Computed values

Formula  Symmetry  Functional  Largest spin moment on one atom [μB]
Mo2FeB2  Pmc21  GGA-PBE  1.810
ZnFeC2O6  No. 148  AM05+U  3.796
CrNiO2  No. 156  GGA-PBE  3.131
Li2Mn2Si2O7  No. 40  r²SCAN  4.570
Na3FeTi7O17  No. 8  PBE+U  4.300
TiVO4  No. 113  PBE+U  0.998
Mo3Co2C  No. 213  GGA-PBE  1.140
RbMnV2O7  No. 13  r²SCAN  3.710